Al<sub>5</sub>Ni<sub>3</sub>Pt<sub>2</sub> (space group No. 10) / mBEEF / density of states N(E) averaged over approximately E<sub>F</sub> ± 0.2 eV 0.339 states/eV per atom
Co3Si2 (space group P4/mmm), on the lattice of Co3Al2 / r²SCAN / density of states N(E) averaged over approximately E<sub>F</sub> ± 0.2 eV 0.416 states/eV per atom / largest local spin magnetic moment μ<sub>spin</sub> 2.059 μ_B
Cu<sub>2</sub>YLaSi<sub>2</sub> (space group No. 164) / HISS / density of states N(E) averaged over approximately E<sub>F</sub> ± 0.2 eV 0.201 states/eV per atom
W<sub>2</sub>V<sub>3</sub> (space group No. 12) / PBEsol / density of states N(E) averaged over approximately E<sub>F</sub> ± 0.2 eV 1.030 states/eV per atom / Hill shear modulus 70.06 GPa / Young's modulus (Voigt–Reuss–Hill average) 192.0 GPa / isotropic Poisson ratio (VRH) 0.370 / polycrystalline longitudinal sound velocity 5.253 km/s / polycrystalline shear wave velocity 2.384 km/s